compound & case & method & remark & result \\
\hline
the aqueous cleavage of the Si-H bond of SiH(SiH3)2-H (a cluster model of silicon) by HF & 3 further explicit waters, etchant at 1 mol/L, associative path & LC-ωPBE-D3(BJ)/SMD//B3LYP-D4 & this method missed its lab check; the change with temperature is unreliable & log10 of the Eyring rate per bond in s⁻¹ (80 °C, 1 mol/L of etchant) -1.6 \\
hydrolysis of the Si–N bond in the silicon nitride cluster model Si(NHSiH$_3$)$_2$(NH$_2$)-NHSiH$_3$ by water in aqueous solution & in neat water with 3 additional explicit waters, associative route & ωB97M-V/C-PCM//B3LYP-D4 & this method missed its lab check; the change with temperature is unreliable; ωB97M-V's Si-N barriers are far below those from measured etch rates & log10 of the Eyring rate per bond in s⁻¹ (80 °C, in pure water) -2.0; log10 of the Eyring rate per bond in s⁻¹ (160 °C, in pure water) -1.0 \\
F⁻-induced Si–O bond scission in the SiO$_2$ model cluster Si(OH)$_3$-OSi(OH)$_3$ in water & no further explicit waters, etchant at 1 mol/L, associative path & ωB97M-V/C-PCM//B3LYP-D4 & this method missed its lab check; the change with temperature is unreliable; with so few waters the separated reactants lie too high, so the etchant seems too reactive & log10 of the Eyring rate per bond in s⁻¹ (80 °C, 1 mol/L of etchant) 6.7 \\
the aqueous cleavage of the Si-O bond of Si(OSiH3)(OH)2-OSiH3 (a cluster model of SiO2) by water (helped by NH4⁺) & 3 further explicit waters, etchant at 1 mol/L, associative path & ωB97M-V/C-PCM//B3LYP-D4 & this method missed its lab check; the change with temperature is unreliable & log10 of the Eyring rate per bond in s⁻¹ (80 °C, 1 mol/L of etchant) -4.6 \\